DFT results

transition-state theory on r2SCAN+rVV10 run on low-cristobalite SiO2(101) carrying 4.9 surface-bound Cl per nm², reaction MoOCl4 → MoOCl4* (with its Mo=O added across a bond of the surface's Si, which opens), 1.63 nm² periodic slab, gas held at 10 Pa (remark: this method missed its lab check on sticking probabilities; the product can fall back, so it assumes a further step that takes 1 s; with estimated vibrations) finished: log₁₀ of the net reaction rate per surface site (s⁻¹) at 150 °C, side reactions ignored = -32.5, log₁₀ of the net reaction rate per surface site (s⁻¹) at 250 °C, side reactions ignored = -28.9, log₁₀ of the net reaction rate per surface site (s⁻¹) at 350 °C, side reactions ignored = -26.5, log₁₀ of the net reaction rate per surface site (s⁻¹) at 450 °C, side reactions ignored = -24.7
transition-state theory on r2SCAN+rVV10 run on bare TiN(100), reaction C2F3O2* → CF3* + CO2 at a full inhibitor layer of CF3COOH (bound by CF3COOH → C2O2F3* + ½ H2; 5.6 per nm²), 1.78 nm² cell (remark: this method missed its lab check on layers' densities and losses; with estimated vibrations) finished: Arrhenius activation energy for desorption of the gaseous product at 250 °C = 0.53 eV, log10 of the frequency factor for desorption of the gaseous product in s⁻¹ at 250 °C = 16.2, 250 °C desorption rate constant of the gaseous product, as log10(k/s⁻¹) = 11.1
transition-state theory on HSE06-D3(BJ)//r2SCAN+rVV10 run on amorphous HfO2 film surface with an areal OH density of 6.7/nm², reaction O-H* + GeCl4 → O-GeCl3* + HCl, 1.19 nm² periodic slab, gas held at 10 Pa (remark: r2SCAN+rVV10 missed its lab check on sticking probabilities; a higher saddle may lie on the way; one patch of a glass that a learned potential made; the saddle may be that of another motion) finished: Arrhenius activation energy of the reaction from the adsorbed state at 250 °C = 0.45 eV, log10 of the rate constant from the adsorbed state in s⁻¹ at 250 °C = 10.3, log10 of the reaction probability at 250 °C = 0.0
transition-state theory on optB88-vdW//r2SCAN+rVV10 run on bare W(110) surface, reaction Hf(NMe2)4 → C8H23HfN4* + H* (by C-H scission; Hf(NMe2)4 = tetrakis(dimethylamido)hafnium) at a full inhibitor layer of (dimethylamino)dimethyl(octyl)silane (bound by SiMe2(nOct)(NMe2) → SiC11H26N* + CH3*; 1.3 per nm²), 1.48 nm² periodic slab, gas held at 10 Pa (remark: not checked against measurements; with estimated vibrations) finished: log10 of the reaction probability at 250 °C = -10.5